PBE0-D3(BJ)/SMD//B3LYP-D4 run on HF2⁻-mediated Sn–O bond scission in the SnO2 model cluster Sn(OH)3-OSn(OH)3 in water, etchant at 1 mol/L, no additional explicit waters, path with prior binding of the new group to the metal (remark: this method missed its lab check; the metal has fewer neighbors than in many solids, so may react far more easily than its film; the metal may hold too few waters; with so few waters the barrier may be far off; ωB97M-V's barriers on metals are below measured ones; forms with a further bridge, which can be much lower, were left out) finished: Gibbs energy barrier at 25 °C (largest rise from the reactants or any minimum reached first) = 44.6 kJ/mol, log10 of the Eyring rate per bond in s⁻¹ (25 °C, 1 mol/L of etchant) = 5.0
LC-ωPBE-D3(BJ)/SMD//B3LYP-D4 run on aqueous-phase oxidation of SiH(OH)-Si at its Si-Si bond (edge site, H-passivated Si10 cluster, (100) model) by H2O2 with NH3, 3 additional explicit water molecules, 1 M preassociated etchant, stepwise oxidation (remark: this method missed its lab check) finished: Gibbs energy barrier at 25 °C (largest rise from the reactants or any minimum reached first) = 60.6 kJ/mol, log10 of the Eyring rate per bond in s⁻¹ (25 °C, 1 mol/L of preassociated etchant) = 2.2
ωB97M-V/SMD//B3LYP-D4 run on the aqueous oxidation of the Si-Si bond of SiHF2-SiH3 (a cluster model of silicon) by H2O2 with HCl, 3 further explicit waters, etchant at 1 mol/L, its parts already together, multistep oxidation (remark: this method missed its lab check) finished: Gibbs energy barrier at 25 °C (largest rise from the reactants or any minimum reached first) = 77.0 kJ/mol, log10 of the Eyring rate per bond in s⁻¹ (25 °C, 1 mol/L of preassociated etchant) = -0.7
LC-ωPBE-D3(BJ)/SMD//B3LYP-D4 run on Ge-Si hydrolysis step in acidic wet etching of SiGe (modeled by the GeH3-SiH3 cluster) with aqueous H3O⁺, 3 extra explicit water molecules, etchant 1 M, non-lowest alternative pathway, dissociative route (remark: this method missed its lab check; rough, as a constrained structure stands in for a saddle; ωB97M-V's barriers for Ge and SiGe are far above those from measured etch rates) finished: Gibbs energy barrier at 25 °C (largest rise from the reactants or any minimum reached first) = 212.7 kJ/mol
DLPNO-CCSD(T)/CBS//B3LYP-D4 plus ωB97M-V/SMD solvation run on HF2⁻-mediated Si–O bond scission in the SiO2 model cluster Si(OSiH3)F2-OSiH3 in water, without additional explicit water molecules, etchant 1 mol L⁻¹, associative route (remark: this method missed its lab check; with so few waters the barrier may be far off) finished: Gibbs energy barrier at 25 °C (largest rise from the reactants or any minimum reached first) = 77.3 kJ/mol, log10 of the Eyring rate per bond in s⁻¹ (25 °C, 1 mol/L of etchant) = -0.8
ωB97M-V/C-PCM//B3LYP-D4 run on the aqueous cleavage of the Si-Ge bond of Si(OH)-Ge at a corner of a ten-atom cage cut from silicon and capped with H, as on a (111) face, with Si elsewhere (a cluster model of SiGe) by water, 3 further explicit waters, in pure water, direct path with no adduct (remark: this method missed its lab check; ωB97M-V's barriers for Ge and SiGe are far above those from measured etch rates) finished: Gibbs energy barrier at 25 °C (largest rise from the reactants or any minimum reached first) = 82.6 kJ/mol, log10 of the Eyring rate per bond in s⁻¹ (25 °C, in pure water) = -1.7
r2SCAN-D4/SMD//B3LYP-D4 run on the aqueous cleavage of the Mo-O bond of MoO2(OH)-OMoO2OH (a cluster model of MoO3) by NH2OH (by its O), 3 further explicit waters, etchant at 1 mol/L, an alternative to the lowest path found, a path on which the metal first binds the new group (remark: this method missed its lab check; the metal has fewer neighbors than in many solids, so may react far more easily than its film; the metal may hold too few waters; ωB97M-V's barriers on metals are below measured ones; forms with a further bridge, which can be much lower, were left out) finished: Gibbs energy barrier at 25 °C (largest rise from the reactants or any minimum reached first) = 38.4 kJ/mol
ωB97M-V/SMD//B3LYP-D4 run on the aqueous cleavage of the Ta-N bond of TaO(OH)2-NHTaO(OH)2 (a cluster model of the oxidised surface of a nitride of Ta) by HF, 3 further explicit waters, etchant at 1 mol/L, a path on which the metal first binds the new group (remark: this method missed its lab check; the metal has fewer neighbors than in many solids, so may react far more easily than its film; the metal may hold too few waters; ωB97M-V's barriers on metals are below measured ones; forms with a further bridge, which can be much lower, were left out) finished: Gibbs energy barrier at 25 °C (largest rise from the reactants or any minimum reached first) = 51.6 kJ/mol, log10 of the Eyring rate per bond in s⁻¹ (25 °C, 1 mol/L of etchant) = 3.7